Zn3Ga3Sn (space group #194) | DFT (r2SCAN) | real part of the dielectric function at 633 nm: -46 | ε″(633 nm): 31
Sr2PtGa3 (space group #187) | DFT (r2SCAN) | real part of the dielectric function at 633 nm: 3.1 | ε″(633 nm): 16
AgAsSe2 (space group #99) | DFT (r2SCAN) | real part of the dielectric function at 633 nm: -9.4 | ε″(633 nm): 12
CaNi2Ga2 (space group P4/nmm) | DFT (r2SCAN) | real part of the dielectric function at 633 nm: -10 | ε″(633 nm): 15
Ca2LaNi4Al2 (space group #12) | DFT (r2SCAN) | real part of the dielectric function at 633 nm: -4.8 | ε″(633 nm): 15
Y2NiB10 (space group #55) | DFT (r2SCAN) | real part of the dielectric function at 633 nm: 4.8 | ε″(633 nm): 14
BaPtAl3 (space group #107) | DFT (r2SCAN) | real part of the dielectric function at 633 nm: -11 | ε″(633 nm): 15
Ni3Au2Zn4 (space group C2/m) | DFT (r2SCAN) | real part of the dielectric function at 633 nm: -6.3 | ε″(633 nm): 15
YIr3Ge2 (space group #191) | DFT (r2SCAN) | real part of the dielectric function at 633 nm: 1.4 | ε″(633 nm): 22
ScZr2Ni3Al3 (space group #38) | DFT (r2SCAN) | real part of the dielectric function at 633 nm: 2.5 | ε″(633 nm): 30
La2Pt3Ga6 (space group #189) | DFT (r2SCAN) | real part of the dielectric function at 633 nm: -7.8 | ε″(633 nm): 12
Zr3CoGa5 (space group #189) | DFT (r2SCAN) | real part of the dielectric function at 633 nm: 6.3 | ε″(633 nm): 30